A germanium dopant on an aluminum site (Ge_{Al}) in manganese aluminum boride MAB phase (sublattice concentration 1/5) was studied in r2SCAN meta-GGA (remark: doubtful: the cells may be in different spin or electronic states, so their differences needn't come from the stated change), where its spin polarization P close to the Fermi level equals 30.25 %, its total spin magnetic moment of the cell equals 4.973 μ_B and its max. atomic spin moment ms equals 0.864 μ_B.

The (100) face of KNa₂VSe₄ (potassium sodium vanadium selenide) [I4̄2m, tetragonal] (thickness t = 7.5 Å) was studied in r2SCAN meta-GGA, where its surface energy per unit area equals 0.2 J/m^2.

Within HSE06 hybrid DFT, the (10-10) surface of CmCl3 [P63/m] (6.4 Å film) is found to have a magnetization M of 1.8 μB per atom.

Ge1 Ir4 Si3 Ti4 [Pm, monoclinic] was studied in SevenNet-l3i5 (machine-learned potential), where its atomic volume equals 15 Å^3/atom.

Within HISS, the (100) face of Cd1 S4 Se1 Zn4 [I4̄m2, tetragonal] (thickness t = 5.8 Å) is found to have a calculated energy band gap of 3.4 eV.

Within DFT (PBEsol), the (101) surface of VIr3In2 [P4/mmm] (5.6 Å film) is found to have an average nearest-neighbor distance of 2.580 Å, a film thickness t from the outermost nuclear positions of 4.815 Å and a minimum atomic pair distance r_min of 2.412 Å.

An antimony dopant on a tantalum site (Sb_{Ta}) in S7 Se1 Sn3 Ta1 [P3m1, trigonal] (sublattice concentration 1/4) was studied in r2SCAN meta-GGA (remark: doubtful: it includes the strain energy of another functional's geometry), where its ΔE_sub equals 1.8 eV.

Within DFT (PBEsol), a zinc dopant on a magnesium site (Zn_{Mg}) (next to 2 Ag, 8 Mg and 2 Y) in Mg₄YAg intermetallic [Pmma, orthorhombic] (sublattice concentration 1/16) is found to have an average DOS within approximately ±0.4 eV of the Fermi level of 0.492 states/eV per atom.

Neutral interstitial magnesium (Mgᵢ) in CaMg₆Y₂ intermetallic [P3̄1m, trigonal] (54-atom cell, chemical potentials of the pure elements) was studied in r²SCAN+rVV10 (remark: doubtful: it includes the strain energy of another functional's geometry), where its ΔEf equals 0.3 eV.

The (112̄0) face of Ba1 Br1 P1 Sr1 [R3m, rhombohedral] (thickness t = 4.5 Å) was studied in HSE06 hybrid DFT, where its average nearest-neighbor distance equals 2.924 Å, its film thickness t from the outermost nuclear positions equals 2.212 Å and its minimum atomic pair distance r_min equals 2.843 Å.

A neutral Zn vacancy (site 3 of 5) in La2Zn7Ga [P-4m2] (30-atom cell) was studied in r²SCAN+SOC, where its average DOS within approximately ±0.4 eV of the Fermi level equals 0.540 states/eV per atom.

Al6 Ga2 N7 P1 [P3m1, trigonal] was studied in DFT (PBEsol), where its average DOS within approximately ±0.4 eV of the Fermi level equals 0.079 states/eV per atom.

Within r2SCAN meta-GGA, a neutral vacant sulfur site (Va_{S}) (site 3 of 3) in S5 Se2 Zn7 [Imm2, orthorhombic] (28-atom cell, chemical potentials of the pure elements) is found to have a ΔEf of 4.0 eV.

Within HSE06 hybrid DFT, TaFe₂Pt intermetallic [I4̄m2, tetragonal] is found to have a magnetization M of 1.1 μB per atom.

The (112̄0) face of Al5 P1 Sb4 [R3m, rhombohedral] (thickness t = 4.3 Å) was studied in r2SCAN meta-GGA, where its calculated energy band gap equals 1.9 eV.

A neutral interstitial nitrogen atom (Nᵢ) in Mg₂TiSn intermetallic [P4/mmm, tetragonal] (32-atom cell, chemical potentials of the pure elements) was studied in HSE06 hybrid DFT (remark: doubtful: it includes the strain energy of another functional's geometry), where its ΔEf equals -1.9 eV.